Computed values

We ran DFT (LDA) on orthorhombic Si7C6Ge [Imm2, no. 44] (under uniaxial strain of +0.8% in the [001] direction) and found that its density of states within about 0.4 eV of the Fermi level is 0.073 states/eV per atom.
We ran vdW-DF on orthorhombic PtCoW2P2 [Pmn21, no. 31] (-1.5% biaxial strain parallel to (001)) and found that its density of states within about 0.4 eV of the Fermi level is 0.631 states/eV per atom.
When hexagonal PtMnGe [P63/mmc, no. 194] (nonmagnetic calculation) is calculated with DFT-r2SCAN (remark: doubtful), the density of states within about 0.4 eV of the Fermi level is 1.294 states/eV per atom.
We ran MS2 on AlW3 [R-3m] and found that its density of states within about 0.4 eV of the Fermi level is 0.543 states/eV per atom.